DFT results

| Crystal | Symmetry | Case | Theory | Result |
|---|---|---|---|---|
| Cr3Si | Pm-3n | -2.4% biaxial strain in the (001) plane | HSE06 | lowest zone-center optical phonon frequency (negative if imaginary) 227.7 cm-1 |
| NbMnIrNi | Pmmm | - | r2SCAN | lowest zone-center optical phonon frequency (negative if imaginary) 145.2 cm-1 |
| Sb₃InSe₂S₂Te₂ | Cm | - | rVV10 | lowest zone-center optical phonon frequency (negative if imaginary) 37.22 cm-1 |
| Be₂PN₃ | Cmc2₁ | +1.5% uniaxial strain along [001] | r2SCAN+D3(BJ)-ATM | lowest zone-center optical phonon frequency (negative if imaginary) 329.9 cm-1; ⟨ε∞⟩ 4.360; directionally averaged long-wavelength refractive index 2.088 |
| Nb₆GaBi | Pm-3 | - | MACE-MPA-0 (machine-learned potential) | lowest zone-center optical phonon frequency (negative if imaginary) 87.53 cm-1 |
| Cs₂Bi₂O₅ | P1 | - | MACE-MPA-0+D3(BJ) (machine-learned potential) | lowest zone-center optical phonon frequency (negative if imaginary) 48.70 cm-1 |
| Ta₂V₃Co | R-3m | - | HSE06 | lowest zone-center optical phonon frequency (negative if imaginary) 135.3 cm-1 |
| BeAg₂HfTe₃Se | P1 | - | PBEsol | lowest zone-center optical phonon frequency (negative if imaginary) 25.06 cm-1 |